near-interface Ge dangling bond with three Ge back-bonds at GeO$_2$/Ge(001), 0.9 Å into the Ge from interface 1, total charge 0, reaction: Ge-H + HF → Ge-F + H2 by HISS (remark: one path at one site in one model; may include a change elsewhere in the stack; not checked against measurements) → relative energy of the initial configuration (zero: neutral passivated defect alone + gaseous HF) 0.00 eV, energy of the transition state with respect to a lone neutral passivated site and a free HF molecule 1.88 eV, energy of the final configuration relative to an isolated uncharged passivated centre and one HF molecule in vacuum 0.29 eV, total-energy change from separated reactants to separated products 0.15 eV
Si dangling bond (three Si back-bonds) near the interface of SiO$_2$ on Si$_{0.75}$Ge$_{0.25}$(001) coherently strained to Si, 0.8 Å into the Si0.75Ge0.25 from interface 2, total charge 0, reaction: Si-H + HF → Si-F + H2 by hybrid DFT (HSE06) (remark: one path at one site in one model; not checked against measurements) → relative energy of the initial configuration (zero: neutral passivated defect alone + gaseous HF) 0.15 eV, energy of the transition state with respect to a lone neutral passivated site and a free HF molecule 1.66 eV, energy of the final configuration relative to an isolated uncharged passivated centre and one HF molecule in vacuum -0.12 eV, total-energy change from separated reactants to separated products -0.72 eV
Ga DB (As_2O back-bonded) near Al$_2$O$_3$/In$_{0.5}$Ga$_{0.5}$As(001) with cation termination, 0.5 Å into the In0.5Ga0.5As from interface 2, the lower cation-terminated (001) face of In0.5Ga0.5As against Al2O3, total charge 0, reaction: Ga-H + HF → Ga-F + H2 by hybrid DFT (HSE06) (remark: one path at one site in one model; not checked against measurements) → relative energy of the initial configuration (zero: neutral passivated defect alone + gaseous HF) -0.15 eV, energy of the transition state with respect to a lone neutral passivated site and a free HF molecule 0.02 eV, energy of the final configuration relative to an isolated uncharged passivated centre and one HF molecule in vacuum -0.78 eV, total-energy change from separated reactants to separated products -0.97 eV
Si dangling bond (three O back bonds) near the SiO$_2$/Si(001) interface (model 3), 3.6 Å into the amorphous SiO2 from interface 2, total charge 0, reaction: Si-H + HF → Si-F + H2 by HISS (remark: one path at one site in one model; not checked against measurements) → relative energy of the initial configuration (zero: neutral passivated defect alone + gaseous HF) -0.36 eV, energy of the final configuration relative to an isolated uncharged passivated centre and one HF molecule in vacuum -1.25 eV, total-energy change from separated reactants to separated products -1.36 eV
near-interface Si dangling-bond defect (two Ge neighbors, one Si neighbor) in HfO$_2$/SiO$_2$/strained Si$_{0.75}$Ge$_{0.25}$(001) (lattice-matched in plane to Si), 0.6 Å into the Si0.75Ge0.25 from interface 4, the lower (001) face of Si0.75Ge0.25 against SiO2, total charge 0, reaction: Si-H + HF → Si-F + H2 by HISS (remark: one path at one site in one model; not checked against measurements) → relative energy of the initial configuration (zero: neutral passivated defect alone + gaseous HF) -0.02 eV, energy of the transition state with respect to a lone neutral passivated site and a free HF molecule 1.84 eV, total-energy change from separated reactants to separated products -0.67 eV
Si DB with Si_2O backbonding near the interface of HfO$_2$/SiO$_2$/Si(001), 0.6 Å into the Si from interface 1, the upper (001) face of Si against SiO2, total charge 0, reaction: Si-H + HF → Si-F + H2 by hybrid DFT (HSE06) (remark: one path at one site in one model; not checked against measurements) → relative energy of the initial configuration (zero: neutral passivated defect alone + gaseous HF) 0.64 eV, energy of the transition state with respect to a lone neutral passivated site and a free HF molecule 1.43 eV, energy of the final configuration relative to an isolated uncharged passivated centre and one HF molecule in vacuum -1.24 eV, total-energy change from separated reactants to separated products -1.03 eV
threefold-coordinated Si atom with one dangling bond and three N neighbours, near the interface between Si$_3$N$_4$ and the polar faces of GaN, 1.0 Å into the amorphous Si3N4 from interface 2, the N face, (000-1), of GaN against Si3N4, total charge 0, reaction: Si-H + HF → Si-F + H2 by r2SCAN+rVV10 (remark: one path at one site in one model; not checked against measurements) → relative energy of the initial configuration (zero: neutral passivated defect alone + gaseous HF) -0.74 eV, energy of the transition state with respect to a lone neutral passivated site and a free HF molecule 1.22 eV, energy of the final configuration relative to an isolated uncharged passivated centre and one HF molecule in vacuum -0.55 eV, total-energy change from separated reactants to separated products -1.54 eV
Si4O5N2 on Si(001), Si dangling bond (backed by three Si, a model of the Pb1 centre) near the interface, 1.0 Å into the Si from interface 2, total charge 0, reaction: Si-H + HF → Si-F + H2 by r2SCAN+rVV10 (remark: one path at one site in one model; not checked against measurements) → relative energy of the initial configuration (zero: neutral passivated defect alone + gaseous HF) 0.10 eV, energy of the transition state with respect to a lone neutral passivated site and a free HF molecule 1.43 eV, energy of the final configuration relative to an isolated uncharged passivated centre and one HF molecule in vacuum -0.39 eV, total-energy change from separated reactants to separated products -0.86 eV
Si dangling bond with two C back-bonds and one N back-bond near the nitridated SiO$_2$/4H-SiC(11$\bar{2}$0) interface, 0.6 Å into the 4H-SiC from interface 1, total charge 0, reaction: Si-H + HF → Si-F + H2 by RPBE (remark: one path at one site in one model; not checked against measurements) → relative energy of the initial configuration (zero: neutral passivated defect alone + gaseous HF) 0.67 eV, energy of the transition state with respect to a lone neutral passivated site and a free HF molecule 1.78 eV, total-energy change from separated reactants to separated products -1.13 eV